## barium zincate (P3₁21)
r²SCAN results
hydrogenic donor binding energy: 40.9 meV
orbit radius of a donor electron in the hydrogenic model: 12.9 Å
static relative permittivity εr screening a point charge: 13.6

## MgAl₂GeN₄ (Pmn2₁)
r²SCAN results
hydrogenic donor binding energy: 63.8 meV
orbit radius of a donor electron in the hydrogenic model: 13.4 Å
static relative permittivity εr screening a point charge: 8.4

## wurtz-stannite AgCd₂GaS₄
r²SCAN results
hydrogenic donor binding energy: 31.2 meV
orbit radius of a donor electron in the hydrogenic model: 25.8 Å
static relative permittivity εr screening a point charge: 8.9

## MgCd₂S₃ (Cmc2₁)
r²SCAN results
hydrogenic donor binding energy: 54.1 meV
orbit radius of a donor electron in the hydrogenic model: 16.8 Å
static relative permittivity εr screening a point charge: 7.9